First-principles data

Calculations on K1 O8 S2 Y1 (P-3, No. 147) with DFT-r2SCAN yield a per-atom electron population of the occupied O(2p) states of 4.9 and a centre of gravity of the occupied O 2p states with respect to the top of the valence band of -2.56 eV.
With DFT-r2SCAN, we obtain for Ag1 Cu1 Zn1 Zr1 (F-43m, No. 216) a wavelength of the reflectance dip of 540 nm and a reflectivity at the bottom of the spectral dip of 41 %.
With r2SCAN+rVV10, we obtain for Cs1 Cu1 La2 S1 Se3 (Cmcm, No. 63) an EFG Vzz (S) of 7.27 ×10²¹ V/m², an EFG asymmetry parameter η at the S site of 0.35, a magnitude of e²qQ/h at the S site of 12.2 MHz and a highest ν_NQR(S) of 6.22 MHz.
Calculations on As1 Cd1 P1 Sr2 (Cmc2_1, No. 36) with DFT-HSE06 yield a theoretical band gap of 1.5 eV.
Calculations on Dy1 Li3 S6 Sm2 (C2/m, No. 12) with DFT-r2SCAN (remark: 4f levels left out) yield a distance to the convex hull of 1 meV/atom and a mass density of 4.43 g/cc.
Calculations on In3 Zn11 (Immm, No. 71) with DFT-r2SCAN yield a volume-normalized absorption cross section of a small nanosphere in water (400–700 nm) of 4.1 μm²/μm³ and a volume-normalized absorption cross section of a small nanosphere in water (700–1350 nm) of 0.75 μm²/μm³.
With DFT-r2SCAN, we obtain for Al2 C1 Ge2 Sc2 (I4/mmm, No. 139) a normalized first moment of the occupied Ge 4p projected density of states about EF of -2.58 eV, a per-atom electron population of the occupied C(2p) states of 3.8 and a normalized first moment of the occupied C 2p projected density of states about EF of -4.41 eV.
Calculations on Ag3 F4 K1 (Pm-3n, No. 223) with DFT-r2SCAN yield a Bader partial charge averaged over K sites of 0.89 e, a Bader partial charge averaged over Ag sites of 0.71 e and a Bader partial charge averaged over F sites of -0.76 e.
Calculations on Ba1 H3 K1 Pd1 (P6_3/mmc, No. 194) with DFT-r2SCAN yield a VB1–VB2 splitting of 0.60 eV.
Calculations on As1 Ba1 Mg1 P1 Sr1 (Cmc2_1, No. 36) with r2SCAN+rVV10 yield a per-atom electron population of the occupied P(3p) states of 5.0 and a centre of gravity of the occupied P 3p states with respect to the top of the valence band of -1.16 eV.
Calculations on Mg2 Sc7 (P-31m, No. 162) with DFT-r2SCAN yield a real permittivity ε′ at 633 nm of -4.5 and an ε″(633 nm) of 15.
With r2SCAN+rVV10, we obtain for C10H15N5O6PbS2 (P-1) a cell volume per atom of 10 Å³ per atom.